Compound  Space group  Case  Theory  Remark  Harmonic mean of the directional hole effective masses [m_0]
tetragonal BiNaO₆Sn₂  P4mm  at 1.5 GPa  r²SCAN  doubtful  1.854